1. TiHf₄CN₄ (space group I4/m), neutral antisite C on the N sublattice, 30-atom cell, chemical potentials of the pure elements: HSE06 (remark: doubtful: it includes the strain energy of another functional's geometry) formation energy E_f 1.10 eV
2. MgTi2Pd4Zn (space group R-3m), neutral Pd-on-Mg antisite, 32-atom cell, from the pure elements: N12 (remark: doubtful: it includes the strain energy of another functional's geometry) formation energy E_f 0.25 eV
3. CdMg₃S₂Se₂ (space group Cmm2), neutral vacancy on the Se sublattice, 32-atom cell, chemical potentials of the pure elements: PET-MAD-S 1.6 (machine-learned potential) formation energy E_f 3.93 eV
4. SnMgSi₂O₆, neutral antisite Mg on the Si sublattice in a sheet, 30-atom cell, chemical potentials of the pure elements: r²SCAN (remark: doubtful: two programs disagree under PBEsol) formation energy E_f 5.22 eV
5. RuY₈ (space group P6̄2m), neutral vacancy on the Y sublattice (13-fold site), 27-atom host supercell, Y-rich regime: r²SCAN formation energy E_f 1.86 eV
6. In2Ga2PSb3 (space group P3m1), neutral In-on-Sb antisite (site 3 of 3), 32-atom cell, from the pure elements: PBEsol (remark: doubtful) formation energy E_f 1.05 eV
7. InSc₃N₄ (space group Cmmm), neutral antisite In on the Sc sublattice (site 3 of 3), 32-atom cell, chemical potentials of the pure elements: SevenNet-l3i5 (machine-learned potential) formation energy E_f 4.44 eV
8. In₇P₆Sb (space group R3m), neutral vacancy on the P sublattice (site 2 of 6), 42-atom cell, chemical potentials of the pure elements: PBEsol formation energy E_f 2.51 eV